tungsten carbide in P-6m2, #187, structure type WC, uniaxial strain ⊥ (10-10), laterally clamped; RPBE (remark: not checked against measurements); ideal strength in uniaxial strain (first peak of the true stress) 68.5 GPa; engineering tensile strain at the peak stress 21 %
hydroxylated (001) surface of anatase TiO2 with 4.7 terminal OH groups per nm², C atom (bonded to N and 2 C; C-N 1.37 Å, C-C 1.40 to 1.41 Å) of intact adsorbed benzotriazole, coverage = 0.78/nm2; PBEsol ΔSCF on r2SCAN+rVV10 geometries (remark: its lab check passed, but had no case like this; the real surface's full reconstruction is left out); core-level C 1s binding energy (from the vacuum level of the adsorbate-free surface, calibrated to one measured line) 291.28 eV
bare RuAl(110), ordered monolayer of the thiol C12H26S (R-SH → RS* + ½ H2, R = dodecyl), 3.19 molecules per nm², 2 per cell; optB88-vdW on rev-vdW-DF2 geometries (remark: not checked against measurements; r2SCAN+rVV10's magnetism here may be an artefact); reaction energy per molecule (from the uncoated surface and the gas, negative if favourable) -3.27 eV
wurtzite-structure Zn0.67Mg0.33O with 8.33% cation-site occupancy by aluminum and 4.17% charge-compensating metal-site vacancies, stress-free, single Zn26Mg16Al4O48 special quasirandom structure, lowest-barrier path found without constraints for polarization reversal in 48 formula units; HSE06 on r2SCAN+rVV10 geometries (remark: not checked against measurements); switching barrier 18.7 meV per formula unit
zircon-type hafnium silicate, vanadium atom occupying a Hf lattice site, charge 0, spin 1/2, about D2d symmetry, nucleus: Hf with 8 O at 2.11 to 2.27 Å, 3.58 Å from the atom with the most spin, mean of 4 alike; r2SCAN on HSE06 geometries; net spin on the atom (in its Voronoi cell) 0.000 electrons
antipolar Pbca-Hf0.5Zr0.5O2 with 12.5% of the host cations replaced by titanium, in-plane lattice fixed to the polar phase's (111) plane at -2% biaxial strain, most stable orientation of this phase, one Hf14Zr14Ti4O64 special quasirandom structure; r²SCAN (remark: not checked against measurements); shortest edge of the pseudocubic cell 4.954 Å; middle edge of the pseudocubic cell 5.016 Å; longest edge of the pseudocubic cell 5.193 Å
Ta(110) (clean surface), C atom (in CH3; bonded to 3 H, and to 3 Ta of the surface; one of 2 alike) of the adsorbed product of the step AlMe2* → AlMe* + Me* (earlier: AlMe3 monomer dissociates at its bond to Me), coverage = 0.81/nm2; PBEsol ΔSCF on r2SCAN+rVV10 geometries (remark: not checked against measurements; the product may have lower forms); core-level C 1s binding-energy shift (relative to C bonded to 3 H and Al in gaseous AlMe3, after adding the adsorbate-free surface's work function) -0.47 eV
one Sr adatom on free-standing monolayer 1T-PtSe2 with one Pt vacancy; rev-vdW-DF2 on r2SCAN+rVV10 geometries (remark: the same calculation in r2SCAN+rVV10 missed its lab check; the atom pulls one of the sheet's from its place); energy relative to the free atom (at the transition state for passing through) -3.04 eV; energy relative to an adatom on the pristine sheet (at the transition state for passing through) -0.81 eV
amorphous phase of In-Ga-Zn-O with 1:1:2 cation stoichiometry, Ga atom (bonded to 4 O; 3.01 Å from the defect) at an O vacancy holding two H (charge 0; as two H on metals; the missing O was bonded to 1 Ga and 2 Zn; nearest metals Ga at 1.9 Å, Zn at 1.9 Å, Zn at 2.1 Å, Zn at 3.1 Å and Ga at 3.3 Å); LAK on r2SCAN geometries (remark: such values missed their lab check; a learned potential made the glass); quadrupole coupling C_Q of ⁷¹Ga -16.3 MHz
gaseous Co(SiH3)(CO)2, name: dicarbonyl(silyl)cobalt; binary-encounter-Bethe (BEB) theory on G0W0 levels//ωB97X-D3(BJ) (remark: not checked against measurements; a ground state's spin is unsure); peak total electron-impact ionization cross section 14.3 Å²; electron energy at the peak of the ionization cross section 85 eV
gaseous Zn(C2H5)(OOH); ωB97X-D3(BJ); dipole moment 1.97 D
Si-O scission of Si(CH2CH2CF3)(OH)2-OSiH3 by H2O in pure water, modelling a low-k film or a silane-derived monolayer, extra explicit H2O: 3, medium: pure water, mechanism: associative; ωB97M-V/C-PCM//B3LYP-D4 (remark: this method missed its lab check); Gibbs energy of the reactant complex relative to the separated reactants (25 °C) 13.7 kJ/mol; Gibbs energy of the intermediate relative to the separated reactants (adduct, 25 °C) 109.3 kJ/mol; Gibbs energy of the product complex relative to the separated reactants (25 °C) 28.6 kJ/mol
a shorted capacitor of wurtzite Ga0.67Sc0.33N (0001) between W-ended WN(0001) electrodes, 8 cation planes thick, ordered alloy with zigzag chains of the rarer cation, NiAs-type WN strained to fit the film, single domain; PBEsol on r2SCAN+rVV10 geometries (remark: the same calculation in r2SCAN+rVV10 missed its lab check; an interface reacted; includes any change in the interface's bonding); change in the electron barrier on polarization switching (pointing away from the electrode minus toward it) 0.02 eV
Sc2O3 with an amorphous structure, one N2 molecule, at one cell's bottleneck, in a ring of 4 Sc and 4 O atoms, centred 1.6 Å from the nearest atom of the undisturbed glass, closest contact N to O 2.10 Å; r2SCAN on r2SCAN+rVV10 geometries (remark: not checked against measurements; a learned potential made the glass; bonds of the glass change; for the intact gas, which may also react with the glass; a lower path may be missing); barrier to permeation (highest point of the easiest path through the glass, relative to the free gas) 5.80 eV; barrier to diffusion (highest point of the easiest path through the glass, relative to the lowest site) 3.30 eV
gallium zinc oxide (amorphous, 1 Ga per 5 Zn), O atom (neighbours Ga at 1.89 Å (which has 4 O), Zn at 1.89 Å (3 O), Zn at 2.01 Å (4 O), Zn at 2.06 Å (4 O)), melt-quench model no. 2, without defects, 1 eV smearing, energy calibration from the experimental ZnO peak position; r2SCAN with a full core hole (remark: such values missed their lab check; a learned potential made the glass); onset of the O K-edge absorption (where the cross-section reaches 0.25 Mb) 532.51 eV; centroid of the O K-edge absorption (over 528 to 548 eV) 538.96 eV; peak energy of the O K-edge absorption (1st of 3 peaks) 534.4 eV; peak energy of the O K-edge absorption (2nd of 3 peaks) 537.9 eV; peak energy of the O K-edge absorption (3rd of 3 peaks) 543.0 eV
ditantalum nitride in P-31m, #162, Ar_i center, preferred site, Ar(g) reference state; PBEsol on rescaled r2SCAN geometries (remark: not checked against measurements; the lowest interstitial has a host atom off its site, which may take a high barrier to reach; in the undisturbed crystal it would dissolve less, bind to vacancies more strongly and perhaps move faster); solution energy (without zero-point energy) 11.54 eV; solution energy (with zero-point energy from r2SCAN) 11.59 eV
indium zinc oxide (amorphous, 1 In per 2 Zn), O atom (bonded to 1 In and 2 Zn; 3.03 Å from the defect) at interstitial H (charge -1; as a hydroxyl; nearest metals Zn at 2.5 Å, Zn at 2.6 Å, Zn at 2.6 Å, In at 2.7 Å and In at 2.7 Å); r²SCAN (remark: not checked against measurements; a learned potential made the glass; it may ionize in a larger cell; metals trap two of the electrons, and in HSE06 such forms are almost never as stable as charge +1; includes a lasting rearrangement of the glass; without the cell's charged background, about 0.2 eV higher per unit of positive charge; with the core hole its sign may differ); initial-state O 1s binding-energy shift (relative to its element's mean in the defect-free film) -0.26 eV; initial-state O 1s binding-energy shift (relative to the same atom without the defect) -0.03 eV
(010)-oriented β-Ga2O3 with a hydroxylated surface (terminal OH: 5.8 × 10¹⁴ cm⁻², bridging OH: 5.8 × 10¹⁴ cm⁻²), C atom (bonded to H and 2 O) of intact adsorbed HCOOH, coverage = 0.73/nm2; r2SCAN on r2SCAN+rVV10 geometries (remark: partly dissociated, with a bond stretched by over 18%; at best metastable, as a reacted form is lower; less sure, as electrons probably drifted into a level that the hole pulls down); Bader charge of C (with the core hole, counting its charge) 0.48 e; adsorbate's gain of Bader electrons with the core hole (which overstates the charge transfer) 0.33
zinc oxide, Ag_Zn-Na_Zn pair, charge -1, spin 1/2, about Cs symmetry, nucleus: Zn with 4 O at 1.92 to 1.98 Å, 3.11 Å from the atom with the most spin, mean of 2 alike; HSE (remark: sensitive to the k-mesh); quadrupole coupling eQVzz/h of ⁶⁷Zn -11.1 MHz; field-gradient asymmetry η 0.44; net spin on the atom (in its Voronoi cell) 0.003 electrons; net s spin on the atom (in its PAW sphere) -0.001 electrons; net p spin on the atom (in its PAW sphere) -0.001 electrons; net d spin on the atom (in its PAW sphere) 0.003 electrons
H/Si(100)-(2×1) at 1 ML coverage (one H on each dimerized Si), band of the bend of CH bonded to two C and Si (mixed with the C-C stretch of CH bonded to two C; the 2nd highest in wavenumber of 3 such; one mode per cell) at the reacting site after the step Si-H* + CoCp2 → Si-C5H5* + CoH(C5H5), cell covering 1.2 square nanometres; GGA-PBEsol (remark: not checked against measurements; the product may have lower forms); infrared intensity (per cell, field normal to the surface) 0.6 km/mol
nickel disilicide in Fm-3m, #225, Ti_Ni center, rich limits from the elemental reference phases or the onset of spontaneous vacancy formation, neglecting secondary compound phases; PBEsol on r2SCAN geometries (remark: not checked against measurements); solution energy (Ni-rich, Ti from bulk Ti) 2.02 eV; solution energy (Si-rich, Ti from bulk Ti) 0.67 eV
formation of In(CH2)(CH3)2 and CHF3 from In(CH3)3 and CF3 via gas-phase abstraction; transition-state theory with Eckart tunneling on ωB97M-V//ωB97X-D3(BJ); log10 of the rate constant in cm³ molecule⁻¹ s⁻¹ (100 °C, high-pressure limit) -18.1; log10 of the rate constant in cm³ molecule⁻¹ s⁻¹ (200 °C, high-pressure limit) -17.5; log10 of the rate constant in cm³ molecule⁻¹ s⁻¹ (300 °C, high-pressure limit) -17.0; log10 of the rate constant in cm³ molecule⁻¹ s⁻¹ (400 °C, high-pressure limit) -16.6
interstitial Y in 42% H a-SiC:H, Fermi level at the middle of the band gap; DD-PBE0 on r2SCAN geometries (remark: not checked against measurements; the glass is a bond-switching model); most stable charge state 1 e
porous organosilicate glass (SiCOH) with two methyl groups to three Si (modelled as Si27C18O45H54), reaction Si-CH3 + H2S → Si-SH + CH4 of one molecule with one Si-CH3 bond, at one 1.84 Å bond picked as typical, with the attacked Si bonded to O at 1.62, O at 1.62, O at 1.64 and C at 1.84 Å, and the leaving C to H at 1.09, H at 1.09, H at 1.09 and Si at 1.84 Å at angles of 111°, 111° and 111° to the bond; r2SCAN+rVV10 (remark: not checked against measurements; the glass is a bond-switching model); energy of the molecule beside the bond before it reacts (relative to the free gas and the empty glass) -0.34 eV
decomposition of surface-bound Ir(CH2CHCH2)3 to surface-bound Ir(CH2CHCH2)2(CH2CHCH) and H on Ir(111) with 3.1 coadsorbed CH2CHCH2 per nm², 1.61 nm² of surface per periodic cell; RPBE//rev-vdW-DF2 (remark: the barrier may be far too high, as the path may not begin at the reactant's lowest pose; the clean surface was searched harder than the layer; it binds differently on the clean surface); energy of the transition state less that on the clean surface, both relative to the gas 1.37 eV
2×1-reconstructed Ge(001), otherwise H-terminated, reaction SiH2Cl* + H* → SiH2* + HCl(g) (elimination from an adsorbed fragment; the group's Cl leaves with the other site's H) at the two atoms of one dimer (Ge-SiH2Cl and Ge-H), cell cross-section 2.56 nm² parallel to the surface; HSE06-D3(BJ)//r2SCAN+rVV10 (remark: not checked against measurements; a lower path may exist); activation barrier (from the start of the path) 2.65 eV
amorphous InGaZnO4 with 6.9 OH per nm², band of the antisymmetric C-H stretch of CH3 bonded to Al (2 modes per cell) at the reacting site before the step O-AlMe(OiPr)* + H2O → O-Al(OH)(OiPr)* + CH4 (earlier: AlMe2(OiPr) monomer binds at O-H and loses Me as CH4), 1.2 nm² cell; rev-vdW-DF2 (remark: such values missed their lab check in r2SCAN+rVV10; one small patch, and a learned potential made the glass); harmonic wavenumber (intensity-weighted mean) 3000 cm-1
HfO2 in Pca21, La on Hf's site next to Ta on Hf's site, charge +1, spin 1/2, about C1 symmetry, nucleus: Ta with 7 O at 1.93 to 2.24 Å, part of the defect, 5.1 Å from the atom with the most spin; DD-PBE0 on HSE06 geometries (remark: a lower, rearranged state exists; the electron may be partly the host's own); net spin on the atom (in its Voronoi cell) 0.000 electrons
amorphous In-Ga-Zn oxide (In:Ga:Zn = 1:3:2), In atom (with a share of the trapped electrons; neighbours O at 2.16, 2.25, 2.27 and 2.28 Å; nearest metal Zn at 2.72 Å; 1.8 Å from the defect) at an O vacancy (charge 0; the missing O was bonded to 2 In and 2 Zn; nearest metals Zn at 1.4 Å, In at 1.8 Å, Zn at 2.3 Å, In at 3.1 Å and Zn at 3.2 Å); r²SCAN (remark: not checked against measurements; a learned potential made the glass; with the core hole its sign may differ); initial-state In 1s binding-energy shift (relative to its element's mean in the defect-free film) 0.28 eV; initial-state In 1s binding-energy shift (relative to the same atom without the defect) 0.13 eV
the gas-phase dissociative ionization e⁻ + LaCl2(OEt) → LaCl(OEt)⁺ + Cl + 2 e⁻; r2SCAN-D4//ωB97X-D3(BJ) (remark: not checked against measurements); thermochemical threshold energy at 0 K 10.51 eV
low-cristobalite SiO2(101) (single-silanol coverage: 4.9 nm⁻²), band of the antisymmetric C-H stretch of CH3 bonded to O (4 modes per cell) at the reacting site after the step O-Hf(OMe)3* + H2S → O-Hf(OMe)2(SH)* + MeOH (earlier: Hf(OMe)4 monomer binds at O-H and loses OMe as MeOH), cell covering 1.6 square nanometres; GGA-PBEsol (remark: such values missed their lab check in r2SCAN+rVV10; the product may have lower forms); harmonic wavenumber (intensity-weighted mean) 2990 cm-1
oxidative addition (OA) saddle point of the gas-phase reaction Ru(C6H6) + HF → RuH(C6H6)F, along the triplet reaction path; ωB97X-D3(BJ); F-H distance (breaking bond) 1.33 Å; F-H Mayer bond order (breaking bond) 0.31; Ru-F distance (forming bond) 2.14 Å; Ru-F Mayer bond order (forming bond) 0.40; Ru-H distance (forming bond) 1.63 Å; Ru-H Mayer bond order (forming bond) 0.60